Compound & Symmetry & Case & Method & ²⁷Al nuclear quadrupole coupling constant (NQCC) [MHz] & EFG asymmetry (V_xx − V_yy)/V_zz & Site spin magnetisation (Voronoi-cell integration) [electrons] & Integrated p spin density inside the atomic PAW sphere [electrons] & d-orbital spin population in the atom's PAW sphere [electrons] \\
\hline
wurtzite AlN & P63mc, #186 & pair made of S at the N position and an Al monovacancy, charge -1, spin 1/2, about C1 symmetry, nucleus: Al with 3 N at 1.86 to 1.88 Å and 1 S at 2.23 Å, 5.16 Å from the atom with the most spin & HSE06 & 8.07 & 0.31 & 0.009 & 0.003 & 0.001 \\